First-principles data

transition-state theory on r2SCAN+rVV10 run on β-Si3N4(0001) with respective NH2 and NH surface densities of 6.0 and 6.0 nm⁻², reaction N-H* + AlMeCl2 → N-AlCl2* + CH4 (first ligand exchange), 1.50 nm² supercell (remark: this method missed its lab check on barriers) finished: log10 of the rate constant (s⁻¹) for reaction from the adsorbed state at 100 °C = -6.1, log10 of the rate constant (s⁻¹) for reaction from the adsorbed state at 200 °C = -1.9, log10 of the rate constant (s⁻¹) for reaction from the adsorbed state at 300 °C = 0.8, log10 of the rate constant (s⁻¹) for reaction from the adsorbed state at 400 °C = 2.7
transition-state theory on rev-vdW-DF2//r2SCAN+rVV10 run on Ge(111):F with one F per top Ge, etch step (*Ge)3GeF + H2O(g) + H2O(g) → (*Ge)3Ge(OH) + HF(g) + H2O(g) (H2O replacing F, with a second H2O as the proton's relay), 1.25 nm² surface cell (remark: r2SCAN+rVV10 missed its lab check on barriers; the products lie above the transition state) finished: log10 of the rate constant (s⁻¹) from the adsorbed state at 25 °C = 10.5, log10 of the rate constant (s⁻¹) from the adsorbed state at 250 °C = 11.4, log10 of the rate constant (s⁻¹) from the adsorbed state at 600 °C = 12.0
transition-state theory on RPBE//r2SCAN+rVV10 run on α-cristobalite SiO2(101) with 4.9 single silanols per nm², reaction O-SiH2(NHtBu)* + H2O2 → O-SiH(NHtBu)(OH)* + H2O (oxidant's insertion; following O-H* + SiH2(NHtBu)2 → O-SiH2(NHtBu)* + tBuNH2; the grafted Si is bonded to one O of the surface), 1.63 nm² cell (remark: not checked against measurements) finished: log10 of the rate constant (s⁻¹) for reaction from the adsorbed state at 300 °C = 2.2, log10 of the rate constant (s⁻¹) for reaction from the adsorbed state at 400 °C = 3.6
transition-state theory on HSE06-D3(BJ)//r2SCAN+rVV10 with a ωB97M-V cluster correction run on hydrogen-passivated Si0.5Ge0.5(100)-2×1 surface with a single H bonded to every dimer atom, etch step (*GeH)(*Si)2Si(OH) + H2O(g) → (*Si)2Si(OH)2 + *GeH2 (H2O breaking the Si-Ge dimer bond), initial coordination shell of Si: O at 1.66 Å, two Si at 2.35 and 2.36 Å, Ge at 2.47 Å, rupture of the 2.47 Å bond, supercell area 1.22 nm² (remark: r2SCAN+rVV10 missed its lab check on barriers; one random arrangement of the alloy) finished: log10 of the rate constant in s⁻¹ for reaction from the adsorbed state at 25 °C = -8.6, log10 of the rate constant in s⁻¹ for reaction from the adsorbed state at 250 °C = -0.1, log10 of the rate constant in s⁻¹ for reaction from the adsorbed state at 600 °C = 4.5
transition-state theory on rev-vdW-DF2//r2SCAN+rVV10 run on OH- and H-passivated Si(100)-2×1 with one of each per dimer, lined up on opposite sides of the dimer row, reaction O-H* + O-AlMe(OiPr)* → (O)2Al(OiPr)* + CH4 (later ligand exchange; following O-H* + AlMe2(OiPr) → O-AlMe(OiPr)* + CH4; the grafted Al is bonded to one O and one OH of the surface), 1.18 nm² supercell (remark: r2SCAN+rVV10 missed its lab check on barriers) finished: barrier-crossing rate constant at 100 °C expressed as log10(k/s⁻¹) = 3.5, barrier-crossing rate constant at 200 °C expressed as log10(k/s⁻¹) = 5.4, barrier-crossing rate constant at 300 °C expressed as log10(k/s⁻¹) = 6.7, barrier-crossing rate constant at 400 °C expressed as log10(k/s⁻¹) = 7.6